First-principles data

Formula & Symmetry & Method & Calculated absorption onset energy minus bandgap [eV] & Direct optical absorption onset E$_{onset}$ at 10 μm⁻¹ [eV] & Linear absorption coefficient (direct transitions, 589 nm) [per μm] & Maximum theoretical PV efficiency for a 0.5-micrometer-thick absorber (direct absorption only) [%] \\
\hline
Rb2HgNpBr6 & R-3 & r2SCAN+rVV10 shifted to the HSE06 gap & 0.07 & 1.94 & 23 & 18.2 \\
monoclinic KTaS$_5$ & P2$_1$/c & r2SCAN shifted to the HSE06 gap & 0.07 & 2.62 & 0.00 & 12.0 \\
triclinic AuICl$_6$ & P$\bar{1}$ & r2SCAN+rVV10 shifted to the HSE06 gap & 0.27 & 2.21 & 5.4 & 20.5 \\
monoclinic AgBi$_2$S$_3$Cl & P2$_1$/m & r2SCAN shifted to the HSE06 gap & 0.57 & 2.44 & 1.9 & 14.6 \\
monoclinic IrPSe & P2$_1$/c & r2SCAN shifted to the HSE06 gap & 0.43 & 2.46 & 0.00 & 13.5 \\
rhombohedral LiNi$_2$AtO$_6$ & R3 & r2SCAN+U shifted to the HSE06 gap & 0.24 & 2.33 & 2.7 & 22.4 \\
trigonal Np$_2$H$_2$SeS & P$\bar{3}$m1 & r2SCAN shifted to the HSE06 gap & 0.02 & 1.91 & 16 & 32.7 \\
BaPdO2 & Cmcm & r2SCAN shifted to the HSE06 gap & 0.32 & 3.93 & 0.00 & 7.3 \\